[PET-MAD-S 1.6 (machine-learned potential)] ordered Al0.5In0.5N (P3m1): average volume per atom = 13 Å³ per atom
[GGA-PBEsol] Sn2CuAu (P-3m1), [0001] axis strained uniaxially by +1.5%: average volume per atom = 20 Å³ per atom
[GGA-PBE] Ni2CoMn (F-43m): average volume per atom = 12 Å³ per atom
[PET-OMAD-S+D3(BJ) (machine-learned potential)] ZrSSe (P3m1): average volume per atom = 22 Å³ per atom
[r²SCAN] Ge3Sb4 (P31c): average volume per atom = 32 Å³ per atom
[PBE+U] Gd6Ni2Ga (Immm): average volume per atom = 26 Å³ per atom
[GGA-PBEsol] Nb2Se5 (I4/mmm): average volume per atom = 39 Å³ per atom
[PET-OMat-S (machine-learned potential)] B5NP4 (Cm), [010] axis strained uniaxially by -1%: average volume per atom = 10 Å³ per atom